Relaxed structures from a DFT study of a free-standing (100) film of 6 cation layers cut from cubic (Fm-3m) ZrO2; bare

They can include metastable forms, forms that only their symmetry keeps from distorting, and reference structures, such as a clean host or a free molecule. Many lattices were held, and may come from another functional. Learned potentials proposed many of the starting structures, and made any amorphous part.

A film (24 O and 12 Zr atoms), relaxed in r2SCAN+rVV10:
36
Lattice="5.0797 0 0 0 5.0797 0 0 0 28.9" pbc="T T F"
O 1.285 1.266 7.007
O 3.79 3.818 7.007
Zr 5.078 0.002 7.934
Zr 2.538 2.542 7.996
O 3.868 1.282 8.941
O 1.209 3.803 8.941
O 1.338 1.301 9.567
O 3.738 3.784 9.567
Zr 2.539 0.002 10.571
Zr 5.078 2.542 10.6
O 3.646 1.326 11.695
O 1.43 3.759 11.695
O 1.073 1.28 12.035
O 4.003 3.806 12.035
Zr 2.539 2.542 13.118
Zr 5.079 0.002 13.213
O 1.532 1.275 14.449
O 3.546 3.809 14.449
O 4.009 1.269 14.453
O 1.069 3.816 14.453
Zr 5.079 2.542 15.688
Zr 2.539 0.003 15.78
O 1.075 1.26 16.861
O 4.004 3.825 16.862
O 3.648 1.223 17.206
O 1.43 3.863 17.206
Zr 5.079 0.003 18.299
Zr 2.539 2.543 18.331
O 1.336 1.246 19.332
O 3.744 3.838 19.333
O 3.866 1.263 19.96
O 1.213 3.822 19.96
Zr 2.539 0.003 20.906
Zr 5.079 2.543 20.964
O 1.286 1.28 21.893
O 3.792 3.807 21.893
